DFT results

With r2SCAN+rVV10, we obtain for monoclinic cesium technetium sulfide (Cs4Tc6S13) (C2/c) a m* of holes at 4° from the c-axis of 1.3 m_0, a hole effective mass at 4 degrees from the direction perpendicular to the bc plane of 2.4 m_0 and a mh* (∥ b) of 16 m_0.
With r²SCAN, we obtain for YScZr2N4 (Imma) a density of electronic states at εF of 0.24 per eV per atom.
With r²SCAN, we obtain for cubic Hf-Co-Ni compound Hf2CoNi (Fm-3m) a λ_dip (reflectance) of 410 nm and a minimum reflectance of the dip of 40 %.
With r2SCAN+rVV10 shifted to the HSE06 gap, we obtain for C9H6O7Sr (P-1) a zero-frequency electronic refractive index of 1.75, an optical permittivity ε_opt of 3.06, a refractive index at a wavelength of 589 nm of 1.79, a birefringence in the long-wavelength limit of 0.302, a birefringence at a wavelength of 589 nm of 0.351 and a Vd of 23.
With r²SCAN, we obtain for orthorhombic La-Rh compound La5Rh4 (Pnma) a shear modulus of 15.4 GPa, a modulus of elasticity of 43.0 GPa, a Poisson ratio of 0.40, a theoretical density of 8.21 g/cm^3, an inverse volume compressibility of 69.1 GPa and a universal anisotropy factor AU of 0.14.
Calculations on Ba3Ag4Au2 (C2/m) with r²SCAN yield a Ba 5p PDOS per atom integrated over occupied states of 6.0, an EF-referenced center of mass of the occupied Ba 5p partial DOS of -14.20 eV, an Ag 4d PDOS per atom integrated over occupied states of 9.9, an EF-referenced center of mass of the occupied Ag 4d partial DOS of -4.96 eV, an Au 5d PDOS per atom integrated over occupied states of 9.9 and an EF-referenced center of mass of the occupied Au 5d partial DOS of -4.48 eV.
Calculations on rhombohedral nickel platinum silicide (Ni2PtSi4) (R-3m) with r²SCAN yield an elastic constant C11 of 266 GPa, an elastic constant C12 of 174 GPa, an elastic constant C13 of 88.1 GPa, an elastic constant C33 of 395 GPa, an elastic constant C44 of 85.9 GPa and an elastic constant C14 of 11.4 GPa.
With r2SCAN+U, we obtain for triclinic titanium oxide (Ti6O7) (P-1) an average volume of titanium atoms by Bader partitioning of 9.5 Å^3 and an average volume of oxygen atoms by Bader partitioning of 12.2 Å^3.